Compound, Symmetry, System, Method, Remark, Result
Al3As2InSb2(11-20), R3m, 4.3 Å thin film, r2SCAN+D3(BJ)-ATM, -, surface energy 0.61 J/m2
YTi2Rh2, I4/mmm, "(100) surface, 4.2 Å film", r2SCAN meta-GGA, -, surface energy 1.71 J/m2
ordered Zn0.5Cd0.5Te, R3m, "Zn-site In (In_Zn), 1/7 substitution", PBE0, doubtful, net spin moment of the cell 1 μB
MgRh3Ti2, P4/mmm, "neutral Rh vacancy (V_Rh) (next to 4 Mg, 6 Rh and 4 Ti), 24-atom supercell, elemental reference states", r2SCAN meta-GGA, -, defect formation energy 2.42 eV
Heusler HfNi2Al, Fm-3m, "(110) surface, 8.5 Å film", DFT (PBEsol), -, density of states within about 0.2 eV of the Fermi level 0.575 states/eV per atom
CaGaAl2, Pnma, "(001) surface, 5.6 Å film", TM, doubtful, density of states within about 0.2 eV of the Fermi level 0.460 states/eV per atom
BaGa2Ge2(1 0 0), I4/mmm, 17.8 Å thin film, r2SCAN-L, -, calculated band gap 0.00 eV
Ge2WZr2(1 0 0), P4/mbm, 10.2 Å thin film, TASK, -, density of states within about 0.2 eV of the Fermi level 0.592 states/eV per atom
NbS10Sn2V2, P-3m1, "Sn-site Hf (Hf_Sn), 1/6 substitution", r2SCAN+D3(BJ), -, lattice constant a 3.464 Å; lattice constant c 29.03 Å; mean distance from the doped site to its 6 nearest neighbours 2.522 Å; change in volume per atom -0.043 %
La3MnGaSe7, P63, "Te substituting for Se (site 2 of 3), 1 in 28", HISS, not the ground state, calculated widest gap near the Fermi level 2.823 eV; calculated gap between filled and empty levels 2.823 eV; net spin moment of the cell 20 μB; largest spin moment on one atom 4.609 μB
AlC2Hf4Te, P-6m2, "neutral antisite Al on the Hf sublattice (Al_Hf) (site 1 of 2), supercell of 32 atoms", r2SCAN meta-GGA, -, mean outward shift of the defect site's first shell of neighbours -0.041 Å; largest shift of a host atom 0.041 Å
Br4I2K2Te(0 0 1), C2/m, 12.9 Å thin film, HSE06 hybrid DFT, -, ionization energy 6.42 eV
Nb5V(0 1 0), C2/m, 13.6 Å thin film, optB88-vdW, -, work function 4.86 eV
Fe13Ge3, Pm-3m, "Ge-site Zn (Zn_Ge), 1/6 substitution", DFT (PBEsol), -, substitution energy 0.89 eV
MgNbZn2(1 1 0), P4/mmm, 8.3 Å thin film, mBEEF, -, work function 4.07 eV
ordered In0.25Ga0.75As, P3m1, "neutral In vacancy (V_In), 32-atom supercell, elemental reference states", PET-MAD-S 1.6 (machine-learned potential), -, defect formation energy 3.11 eV